{"formula": "Al3InN4", "sg": "P-43m", "xc": "r2SCAN", "computed band gap [eV]": 3.05}
{"formula": "YRh2Sn", "sg": "I4/mmm", "case": "under +4.5% shear between [110] and [001]", "xc": "PBEsol+DMFT", "computed band gap [eV]": 0.00}
{"formula": "WO3", "sg": "P-42_1m", "xc": "B3LYP", "computed band gap [eV]": 2.88, "experiment": "WO3 (phase not stated): band gap = 2.7 eV (indirect, approximate)"}
{"formula": "Ba2CoAgC", "sg": "P4/mmm", "case": "at 1.5 GPa", "xc": "HSE06", "computed band gap [eV]": 0.00}
{"formula": "CdY3C", "sg": "Pm-3m", "case": "on the lattice of MgY3C", "xc": "LDA", "computed band gap [eV]": 0.00}
{"formula": "NiAuSn4", "sg": "P4/mmm", "xc": "SOGGA", "computed band gap [eV]": 0.00}
{"formula": "Ti2TaAl3", "sg": "P2/m", "xc": "HSE12s+SOC", "computed band gap [eV]": 0.00}
{"formula": "Mo2H", "sg": "C2/m", "case": "with the lattice vectors of V2H", "xc": "HSE06", "computed band gap [eV]": 0.00}
{"formula": "SiTe2", "sg": "I-42d", "xc": "TASK", "computed band gap [eV]": 2.00}
{"formula": "Cd2HgSeTe2", "sg": "Cm", "case": "under +1.12% shear between [001] and [010]", "xc": "HSE06", "computed band gap [eV]": 0.83}
{"formula": "BiNbO4", "sg": "Cmc2_1", "case": "+2.25% [010] uniaxial strain", "xc": "r2SCAN", "computed band gap [eV]": 2.73, "experiment": "unstrained BiNbO4 (phase not stated): band gap = 2.6 eV"}
{"formula": "CuC2N3", "sg": "Cmcm", "case": "(010) biaxial strain, ε = -1%", "xc": "r2SCAN", "computed band gap [eV]": 2.74}
{"formula": "Y2Sc2AlN5", "sg": "R3m", "case": "-1% [1-100] uniaxial strain", "xc": "GW (G₀W₀@r²SCAN)", "computed band gap [eV]": 0.84}
{"formula": "Mo2CP", "sg": "P6_3/mmc", "xc": "PBEsol", "computed band gap [eV]": 0.00}
{"formula": "ordered SrS0.5Se0.5", "sg": "R3m", "xc": "vdW-DF3-opt1", "computed band gap [eV]": 2.31}
{"formula": "In5NP4", "sg": "R3m", "case": "+3% uniaxial strain along [0001]", "xc": "r2SCAN", "computed band gap [eV]": 0.00}
{"formula": "rocksalt MgSe", "xc": "GW (G₀W₀@LDA)", "computed band gap [eV]": 2.75, "experiment": "MgSe (zinc blende, F-43m): band gap = 4.05 eV (300 K)"}
{"formula": "AgAuAlAsS4", "sg": "P1", "xc": "HISS", "remark": "doubtful: it relaxed to a cell whose proportions differ from the given one's by over 8%", "computed band gap [eV]": 3.13}
{"formula": "CdHg3Se2Te2", "sg": "Cmm2", "xc": "vdW-DF3-opt1", "computed band gap [eV]": 0.00}
{"formula": "AgBa2ReO6", "sg": "Fm-3m", "xc": "vdW-DF3-opt2", "computed band gap [eV]": 0.85}
{"formula": "Ti3Se5S", "sg": "P31m", "xc": "HSE06+D3(BJ)", "computed band gap [eV]": 0.00}
{"formula": "In5Ga2P5As2", "sg": "R3m", "case": "(0001) biaxial strain, ε = +1.5%", "xc": "RS-DDH", "computed band gap [eV]": 0.64}
{"formula": "Ti3Si5", "sg": "P-62m", "case": "with the lattice vectors of Sc3Si5", "xc": "HSE06", "computed band gap [eV]": 0.00}
{"formula": "In2Al3PAs4", "sg": "I-4m2", "case": "under +1.2% shear between [001] and [100]", "xc": "r2SCAN", "computed band gap [eV]": 1.46}